{"compound": "pucherite (bismuth orthovanadate)", "system": "Mo_V, growth conditions most conducive to defect formation", "method": "r2SCAN with HSE06 band edges", "remark": "further charges may be stable", "defect formation energy at the valence band maximum (q = +1) [eV]": -2.58}
{"compound": "amorphous Sb22Se78", "method": "r2SCAN+rVV10", "clamped-ion relative permittivity": 8.85, "static dielectric constant": 14.7}
{"compound": "Fe3Co", "space_group": "C2/m", "method": "r2SCAN + spin-orbit coupling", "cobalt orbital moment m_orb for the [0.64 0 1] spin direction [μB]": 0.075}
{"compound": "Al5P3Se3", "space_group": "#25", "method": "r2SCAN", "√⟨u_a²⟩ of Al at 298 K [Å]": 0.092, "RMS atomic displacement (Al, b axis, 298 K) [Å]": 0.090, "u_rms,∥c(Al, 298 K) [Å]": 0.093, "√⟨u_a²⟩ of P at 298 K [Å]": 0.084, "RMS atomic displacement (P, b axis, 298 K) [Å]": 0.085, "u_rms,∥c(P, 298 K) [Å]": 0.086}
{"compound": "OsB2(110) covered by Bi(0001)", "method": "r2SCAN+rVV10", "min(W_sep, 2γ_metal) [J/m2]": 0.72}
{"compound": "RbMnP", "space_group": "#129", "method": "r2SCAN", "antiferromagnetic ordering temperature [K]": 369, "maximum magnon velocity v_max [km/s]": 34}
{"compound": "Y2AuAl3", "space_group": "#8", "system": "197Au Mössbauer effect", "method": "r2SCAN", "quadrupole splitting ΔEQ of Au [mm/s]": 1.49, "electric field gradient (EFG) Vzz at gold nuclei [×10²¹ V/m²]": 12.7, "asymmetry parameter η of the Au EFG tensor": 0.84}
{"compound": "Ca2Ni3IrAs4", "space_group": "P-4m2", "method": "r2SCAN", "unsigned quadrupole coupling constant (QCC) of Ir [MHz]": 238, "highest ν_NQR(Ir) [MHz]": 119}
{"compound": "RbFe(SO4)2", "space_group": "#147", "method": "r2SCAN + spin-orbit coupling", "iron orbital moment m_orb for the [1 0.02 0.03] spin direction [μB]": 0.015, "iron orbital moment m_orb for the [0.48 1 0.11] spin direction [μB]": 0.015}
{"compound": "Sc5IrCu4", "space_group": "#123", "system": "193Ir Mössbauer effect", "method": "r2SCAN", "quadrupole splitting ΔEQ of Ir [mm/s]": -0.39, "electric field gradient (EFG) Vzz at iridium nuclei [×10²¹ V/m²]": -2.56, "asymmetry parameter η of the Ir EFG tensor": 0.00}
{"compound": "CeNi4PdH7", "space_group": "#216", "method": "r2SCAN", "DOS-weighted average of E − EF over occupied Ce 4f states [eV]": -0.30}
{"compound": "P6_3/mmc SrCuAs(0001)/R-3m Sb2Te2Se(0001) interface", "method": "r2SCAN+rVV10", "interface dipole (ID) [eV]": -1.85}